DFT results

a free-standing (100) film of 6 cation layers cut from polar orthorhombic (Pca21) Hf0.5Zr0.5O2, polar axis c, Hf and Zr in alternate planes, 1×2 cell, bare, doped with 1 La for Hf and 1 F for O per 51 Å² cell, dopants in the second cation layer at the face with the lower vacuum level before doping / LDA on r²SCAN+rVV10 geometries (remark: the same calculation in r2SCAN+rVV10 missed its lab check) / segregation energy from the film's middle (negative if favorable) -0.644 eV per La